DFT results

tetragonal GdSbSc (P4/nmm, No. 129) | PBEsol+SOC | density of states within about 0.2 eV of the Fermi level 1.012 states/eV per atom | largest spin moment on one atom 6.836 μB | largest orbital moment on one atom, in size 0.077 μB
YCu2Sb2S2O4 (I4/mmm), neutral Cu vacancy, 44-atom cell | DFT-LDA | density of states within about 0.4 eV of the Fermi level 0.337 states/eV per atom
chalcopyrite silver aluminum sulfide, Ge substituting for S, 1 in 16 | r²SCAN | lattice constant c 10.43 Å | mean distance from the doped site to its 4 nearest neighbours 2.466 Å | change in volume per atom 0.679 %
trigonal Pt3S2Se2Te2 (P3m1, No. 156) | rVV10 | density of states within about 0.4 eV of the Fermi level 0.363 states/eV per atom